Simulation summary

r²SCAN predicts that monoclinic MgGa2TeS6 (C2/c, No. 15) has a modulus of rigidity (G) of 27.0 GPa, an elastic modulus (E) of 68.9 GPa, a ν of 0.28, a density of 3.69 g/cm3, an incompressibility K of 50.7 GPa and a universal anisotropy index A^U of 0.23.

r²SCAN gives orthorhombic AgGa4 (Imma, No. 74) a R(450 nm) of 82 %, a R(550 nm) of 83 %, a R(633 nm) of 84 % and a R(650 nm) of 85 %.

r2SCAN+U predicts that triclinic KMn(HSO4)(SO4)·2H2O (P1, No. 1) has a ΔE_hull of 3 meV atom⁻¹ and a density of 2.50 g/cm3.

r2SCAN+rVV10 shifted to the HSE06 gap gives monoclinic ordered Rb1.5Na0.5AuBi (Pm, No. 6) a long-wavelength index of refraction of 3.03, an electronic dielectric constant of 9.20, a refractive index n (λ = 589 nm) of 4.51, a long-wavelength birefringence of 0.724, a birefringence at 589 nm of 2.262 and a photon energy at which the direct absorption coefficient reaches 1 μm⁻¹ of 1.47 eV.